DFT results

Crystal; Space group; Case; Theory; Remark; Result; lab value
tetragonal HfRuIn5; P4/mmm; -; PBEsol+DMFT; -; calculated VBM–CBM gap 0.00 eV; -
Ag6ZnGa; P-6m2; -; DFT-HSE06; -; electronic DOS in a window of about ±0.2 eV centered on the Fermi energy 0.206 states/eV per atom; -
hexagonal MnZn2Al6; P-62c; -; SevenNet-l3i5 (machine-learned potential); -; "stiffness matrix element C44 27.00 GPa; VRH Poisson's ratio 0.373; vL (polycrystal) 5.505 km/s; speed of sound (shear waves, polycrystal) 2.476 km/s; Debye temperature derived from elastic moduli 336.4 K"; -
NbMo7; P4/mmm; at 5 GPa; DFT-HSE06; -; calculated VBM–CBM gap 0.00 eV; -
orthorhombic AuNi4In; Cmmm; -; HSEsol; doubtful: it relaxed to a cell whose proportions differ from the given one's by over 8%; calculated VBM–CBM gap 0.00 eV; -
cubic TaIr; Pm-3m; -; SCAN; -; "electronic DOS in a window of about ±0.2 eV centered on the Fermi energy 1.108 states/eV per atom; Fermi velocity averaged over the Fermi surface 5.530 10⁵ m/s"; -
orthorhombic ErZrCo2; Amm2; -; DFT-HSE06; -; net spin moment 1.09 μ_B/atom; -
face-centered cubic ruthenium; -; -; DFT-r2SCAN; -; "stiffness matrix element C44 267.2 GPa; VRH Poisson's ratio 0.249; vL (polycrystal) 6.992 km/s; speed of sound (shear waves, polycrystal) 4.043 km/s; Debye temperature derived from elastic moduli 559.6 K"; "Ru (P63/mmc): longitudinal speed of sound = 6728 m/s (polycrystal, 293 K); Ru (hcp, P63/mmc): Poisson's ratio = 0.25 (298 K, annealed), transverse speed of sound = 3740 m/s; Ru (hexagonal, P63/mmc): Debye temperature = 600 K (approximate)"
triclinic C10H6Se2; P-1; -; MS0; -; calculated lowest direct band-gap energy E_dir 2.731 eV; -
PbO; P63mc; -; RPA@r²SCAN; -; energy relative to the P4/nmm phase 235.3 meV per atom; -
monoclinic Re2MoTe6; C2/m; at p = 4 GPa; HLE17; -; calculated VBM–CBM gap 0.00 eV; -
monoclinic C28H16S2; P21/c; at p = 6 GPa; rVV10; -; frequency of the lowest Γ-point optical mode (negative values denote imaginary frequencies) 35.97 cm^-1; -